Simulation summary

RPBE//rev-vdW-DF2 predicts that Mo(acac)3 adsorbed on Mo(110) precovered with 8.0 CO per nm² (1.75 nm² cell, acac: acetylacetonate) (remark: the same calculation in rev-vdW-DF2 missed its lab check on clean surfaces) has an adsorption energy (negative values indicate binding) of 2.61 eV and an E_ads − E_ads(clean surface), positive if weaker of 4.60 eV.
optB88-vdW//rev-vdW-DF2 predicts that CH3CH(CH3)OH adsorbate on Ru(0001) predosed with 1.3 dmbd per square nanometre (1.59 nm² cell, dmbd: 2,3-dimethylbutadiene) (remark: the same calculation in rev-vdW-DF2 missed its lab check on clean surfaces) has an adsorption energy (negative values indicate binding) of -0.83 eV.
r2SCAN+rVV10//rev-vdW-DF2 predicts that Ti(N(CH3)2)2Cl2 adsorbed on Si/Ti-terminated C54-TiSi2(131) (axes a < b < c) (remark: the same calculation in rev-vdW-DF2 missed its lab check) has an adsorption energy (negative values indicate binding) of -3.55 eV and an E_form (ref. Ti(s), CH4(g), NH3(g), HCl(g), H2(g)) of -3.24 eV.
r2SCAN+rVV10//rev-vdW-DF2 predicts that CH3CH2OH on F-precovered Rh(111) (9.9 F/nm²) (1.01 nm² cell) (remark: the same calculation in rev-vdW-DF2 missed its lab check on clean surfaces; the slab's lower magnetic state isn't used) has an adsorption energy (negative values indicate binding) of -1.82 eV and an E_ads − E_ads(clean surface), positive if weaker of -0.87 eV.
ωB97M-V//r2SCAN+rVV10 gives N2H4 adsorbed on bare GaAs(110) (coverage 0.74 per nm², intact) (remark: the same calculation in r2SCAN+rVV10 missed its lab check) an E_ads (negative for stable adsorption) of -1.43 eV.
RPBE//rev-vdW-DF2 predicts that the H2 adsorbate on the CoAl(110) slab with mixed Al–Co termination and a pre-existing adlayer of 3.3 N(CH3)2 units per nm² (0.91 nm² cell) (remark: the same calculation in rev-vdW-DF2 missed its lab check on clean surfaces) has an adsorption energy (negative values indicate binding) of 0.01 eV.
RPBE-D3//r2SCAN+rVV10 predicts that SiMe4 adsorbed on bare bixbyite In2O3(111) (coverage 0.56 per nm², intact) (remark: not checked against measurements) has an E_ads (negative for stable adsorption) of -0.61 eV.
rev-vdW-DF2//r2SCAN+rVV10 predicts that PH3 adsorbed on a bare NiO(100) slab (coverage 0.73 per nm², intact) (remark: not checked against measurements; no Hubbard U) has an E_ads (negative for stable adsorption) of -0.88 eV.
ωB97M-V//r2SCAN+rVV10 predicts that Cr(CO)6 adsorbed on the clean m-ZrO2(-111) surface (coverage 0.75 per nm², intact) (remark: not checked against measurements) has an E_ads (negative for stable adsorption) of -1.29 eV.
rev-vdW-DF2 predicts that MoO2I2 on a tetragonal MoSi2(110) surface terminated by both Mo and Si atoms (remark: this method missed its lab check) has an adsorption energy (negative values indicate binding) of -4.47 eV and an E_form using solid Mo and HI, H2O and H2 gases as references of -5.05 eV.
ωB97M-V//r2SCAN+rVV10 predicts that SiH3(NMe2) adsorbed on bare zinc-blende ZnS(110) (coverage 0.82 per nm², intact) (remark: the same calculation in r2SCAN+rVV10 missed its lab check) has an E_ads (negative for stable adsorption) of -1.08 eV.
rev-vdW-DF2//r2SCAN+rVV10 predicts that SiHMe3 adsorbed on bare rutile SnO2(110) (coverage 0.78 per nm², intact) (remark: not checked against measurements; depends on the slab's thickness; at best metastable, as a reacted form is lower in r2SCAN+rVV10) has an E_ads (negative for stable adsorption) of -1.10 eV.
HSE06-D3//r2SCAN+rVV10 predicts that ZnEt2 adsorbed on bare amorphous HfO2 (coverage 0.84 per nm², intact) (remark: not checked against measurements; one small patch, and a learned potential made the glass; at best metastable, as a reacted form is lower in r2SCAN+rVV10) has an E_ads (negative for stable adsorption) of -1.90 eV.
optB88-vdW//rev-vdW-DF2 predicts that RuH2(PF3)4 adsorbed on Al-terminated RuAl(100) precovered with 1.9 CH3CH(CH2)CH3 per nm² (1.61 nm² cell) (remark: the same calculation in rev-vdW-DF2 missed its lab check on clean surfaces; an adsorbed state may be short-lived) has an adsorption energy (negative values indicate binding) of -1.20 eV.
r2SCAN+rVV10//rev-vdW-DF2 gives CH3 on Al/Rh-terminated RhAl(110) at an initial Al adatom coverage of 15.8 × 10¹⁴ cm⁻² (1.01 nm² cell) (remark: the same calculation in rev-vdW-DF2 missed its lab check on clean surfaces; the surface itself rearranges) an adsorption energy (negative values indicate binding) of -2.13 eV and an E_ads − E_ads(clean surface), positive if weaker of -0.23 eV.
RPBE gives MeOH adsorbed on bare WC(0001), ending in W (coverage 1.14 per nm², intact) (remark: the same calculation in r2SCAN+rVV10 missed its lab check) an E_ads (negative for stable adsorption) of -0.34 eV.
rev-vdW-DF2 predicts that AlH(CH3)2 adsorbed on Al/Ni-terminated NiAl(110) precovered with 3.0 (EtCp) per nm² (1.64 nm² cell) (remark: this method missed its lab check on clean surfaces) has an adsorption energy (negative values indicate binding) of -1.26 eV.
r2SCAN+rVV10 predicts that SiH2(NHtBu)2 adsorbed on Si0.5Ge0.5(100), with OH on each dimer's Si and H on its Ge, on alternate sides of the row (coverage 0.41 per nm², intact) (remark: not checked against measurements; one random arrangement of the alloy) has an E_ads (negative for stable adsorption) of -1.05 eV.
rev-vdW-DF2 gives I2 adsorbed on Si-terminated MnP-type RhSi(011) (axes b < a < c) precovered with 8.8 Cl per nm² (1.58 nm² cell) (remark: this method missed its lab check on clean surfaces) an adsorption energy (negative values indicate binding) of -0.72 eV.
r2SCAN+rVV10 predicts that hexafluorobutadiene adsorbed on chlorinated rutile TiO2(110), with 2.6 terminal Cl and 2.6 bridging Cl per nm² (coverage 0.87 per nm², intact) (remark: not checked against measurements; depends on the slab's thickness) has an E_ads (negative for stable adsorption) of -1.08 eV.
r2SCAN+rVV10 predicts that MoF6 adsorbed on GaN(0001), with OH on three in four of the top Ga atoms and H2O on the rest (coverage 0.95 per nm², intact) (remark: not checked against measurements; partly dissociated, with a bond stretched by over 18%; the slab has an unscreened polarization field; the surface is metastable, as it has a lower form; at best metastable, as a reacted form is lower in r2SCAN+rVV10; a bond of the surface opens) has an E_ads (negative for stable adsorption) of -1.47 eV.
r2SCAN+rVV10 gives hexafluorobutadiene adsorbed on W(110), with half a layer of O in threefold hollows (2×1) (coverage 0.88 per nm², intact) (remark: not checked against measurements) an E_ads (negative for stable adsorption) of -0.89 eV.
RPBE//rev-vdW-DF2 gives CH3OH on CH2CHCH2/Ir(211) at a precoverage of 1.8 CH2CHCH2/nm² (1.09 nm² cell) (remark: the same calculation in rev-vdW-DF2 missed its lab check on clean surfaces) an adsorption energy (negative values indicate binding) of 0.02 eV and an E_ads − E_ads(clean surface), positive if weaker of 0.29 eV.
r2SCAN+rVV10//rev-vdW-DF2 predicts that adsorbed Al(C2H5)2Cl on θ-CuAl2(101) with mixed Al/Cu termination (remark: the same calculation in rev-vdW-DF2 missed its lab check) has an adsorption energy (negative values indicate binding) of -1.68 eV and an E_form using solid Al and CH4, HCl and H2 gases as references of 0.34 eV.
RPBE//rev-vdW-DF2 predicts that SiH2I2 adsorption on CoSi(100) terminated by both Co and Si, bearing 1.9 preadsorbed ethylcyclopentadienyl ligands per nm² (1.56 nm² cell) (remark: the same calculation in rev-vdW-DF2 missed its lab check on clean surfaces; it may split as it lands) has an adsorption energy (negative values indicate binding) of -0.93 eV.
r2SCAN+rVV10 gives Si2Cl6(ads) on freestanding ML-WSe2 (coverage 0.66 per nm², intact) (remark: not checked against measurements) an E_ads (negative for stable adsorption) of -0.47 eV.
rev-vdW-DF2 predicts that Hf(CH3O)(MeCp)2(CH3) adsorbed on Si-terminated HfSi(210) (axes b < c < a) (remark: this method missed its lab check) has an adsorption energy (negative values indicate binding) of -1.90 eV and an E_form using solid Hf and CH4, H2O and H2 gases as references of 9.38 eV.
ωB97M-V//r2SCAN+rVV10 predicts that acetylacetone (enol) adsorbed on Si(111), with one OH on each top Si atom (coverage 0.87 per nm², intact) (remark: not checked against measurements; an idealized termination) has an E_ads (negative for stable adsorption) of -0.85 eV.
RPBE//rev-vdW-DF2 predicts that CH3Cl on the Al-terminated (110) surface of D0₂₃ ZrAl3 (remark: the same calculation in rev-vdW-DF2 missed its lab check) has an adsorption energy (negative values indicate binding) of 0.01 eV and a formation energy referenced to gas-phase CH4, HCl and H2 of 0.95 eV.
r2SCAN+rVV10 predicts that O2 adsorbed on fluorinated α-Al2O3(0001), with 5.1 terminal F and 5.1 bridging F per nm² (coverage 0.73 per nm², intact) (remark: not checked against measurements) has an E_ads (negative for stable adsorption) of -0.20 eV.
RPBE-D3//r2SCAN+rVV10 predicts that HNMe2 adsorbed on α-cristobalite SiO2(101) with 4.9 Cl per nm² (coverage 0.61 per nm², intact) (remark: not checked against measurements) has an E_ads (negative for stable adsorption) of -0.29 eV.
r2SCAN+rVV10//rev-vdW-DF2 gives Si2H6 on Mo3Si(110) with Si termination and an Cl precoverage of 8.9 per nm² (1.35 nm² cell) (remark: the same calculation in rev-vdW-DF2 missed its lab check on clean surfaces; an adsorbed state may be short-lived) an adsorption energy (negative values indicate binding) of -0.35 eV.